DFT results

Crystal; System; Functional; Remark; Result
amorphous Si3N4 with 4.3 NH2 and 4.3 NH per nm²; "reaction N-H* + HfCp(NMe2)3 → N-Hf(C5H5)(NMe2)2* + HNMe2 (HfCp(NMe2)3 = (cyclopentadienyl)tris(dimethylamido)hafnium) at a full inhibitor layer of butanoic acid (bound by nPrCOOH + NH2* → C4H7O2* + NH3; 4.3 per nm²), 1.16 nm² cell, gas at 10 Pa"; transition-state theory on HSE06-D3(BJ)//r2SCAN+rVV10; "not checked against measurements; from a constrained structure, not a true saddle; its edge-sharing tetrahedra may be unusually reactive; one patch of a glass that a learned potential made; the slab has a lower form; with estimated vibrations"; "Arrhenius activation energy at 250 °C, relative to the adsorbed state 5.73 eV; log10 of the rate constant from the adsorbed state in s⁻¹ at 250 °C -44.2; log10 of the probability of reaction per gas-surface collision at 250 °C -56.1"
Zr(NEtMe)4 adsorbed on Ru(0001), with a full layer of H in fcc hollows; molecular adsorption, coverage 0.63 nm⁻²; rev-vdW-DF2; not checked against measurements; E_ads (negative for stable adsorption) -1.00 eV